TiO2 (brookite, 2 Si in place of Ti per 8 f.u. cell), one quasi-random cell, stress-free, space group Pc by r²SCAN+rVV10 (remark: not checked against measurements; the brookite cell's phonons weren't tested) → mean Si–X distance (X = bonded atom) 1.794 Å, effective coordination number (ECoN) of Si 6, mean Ti–X distance (X = bonded atom) 1.936 Å, effective coordination number (ECoN) of Ti 5.7